Computed values

HfSnSi2O8 (I-4m2) (+1.5% shear strain between [100] and [001]) was studied in PBE, where its minimum optical phonon frequency ω_min at the Γ point (imaginary modes negative) equals 141.6 cm-1, its ε∞ (isotropic average) equals 3.981 and its long-wavelength refractive index n∞ averaged over polarisation directions equals 1.995.
Within PBEsol, tetragonal potassium metaniobate ([100] axis strained uniaxially by +0.8%) is found to have a minimum optical phonon frequency ω_min at the Γ point (imaginary modes negative) of -175.6 cm-1, an ε∞ (isotropic average) of 5.870 and a long-wavelength refractive index n∞ averaged over polarisation directions of 2.423. In experiments on unstrained KNbO3 (Amm2), the electronic permittivity is 4.69 and the refractive index is 2.3.
GaScO3 (R3m) was studied in MACE-MPA-0 (machine-learned potential), where its minimum optical phonon frequency ω_min at the Γ point (imaginary modes negative) equals 60.67 cm-1.
Within PBE, SnO2 (tin(IV) oxide) (P42/mnm) (same cell size and shape as PbO2) is found to have a minimum optical phonon frequency ω_min at the Γ point (imaginary modes negative) of 120.6 cm-1.
cubic perovskite strontium titanium trioxide (+1.5% [110]/[001] shear strain) was studied in rigid-ion Morse (force field), where its minimum optical phonon frequency ω_min at the Γ point (imaginary modes negative) equals 163.8 cm-1.
SnS2 (stannic sulfide) (Ibam) was studied in PET-OMAD-S+D3(BJ) (machine-learned potential), where its minimum optical phonon frequency ω_min at the Γ point (imaginary modes negative) equals 55.92 cm-1.
ordered Na0.5Li0.5CuSe (Immm) was studied in PBEsol, where its minimum optical phonon frequency ω_min at the Γ point (imaginary modes negative) equals -28.60 cm-1.
Within PET-OMat-S (machine-learned potential), ordered CdS0.2Se0.6Te0.2 (Imm2) is found to have a minimum optical phonon frequency ω_min at the Γ point (imaginary modes negative) of 30.16 cm-1.